Simulation summary

r2SCAN gives a substitutional Ca impurity at the Ga site in monoclinic gallium sesquioxide (4i Wyckoff site, 6 O neighbours, mean distance 2.00 Å) a distance between Ca and its nearest neighbor O in the +1 charge state of 2.14 angstrom and a Δr(Ca) from the lattice site, q = +1 of 0.11 angstrom.